First-principles data

Crystal  Symmetry  Functional  Result
OsLaCa2O6  No. 7  r2SCAN  largest local moment 1.38 Bohr magnetons; net magnetization 0.00 T; energy of the lowest non-ferromagnetic order relative to the ferromagnetic state -18.5 meV per magnetic atom
NaV2F6  P42nm  r2SCAN+U  heat of formation -3.12 eV per atom
Tl4CsF5  No. 79  HSE06  computed band gap 3.92 eV
RhAgSe2  No. 160  r2SCAN+rVV10  cell volume per atom 20.5 A^3/atom